Simulation summary

## hydroxylated m-ZrO2(-111) slab carrying 4.5 bridging OH per nm², reaction [C4H10O3P]H* + MoCl5 → [C4H10O3P]MoCl4* + HCl at a full inhibitor layer of butylphosphonic acid (bound by BuPO3H2 + OH* → PC4H10O3* + H2O; 4.5 per nm²), less one molecule per cell,, cell footprint 1.33 nm²
r2SCAN+rVV10 results
remark: not checked against measurements; a chelated product may be lower; the reference layer relaxed to a lower form; the separated products may be too high
net reaction energy with reactants and products at infinite separation: 0.04 eV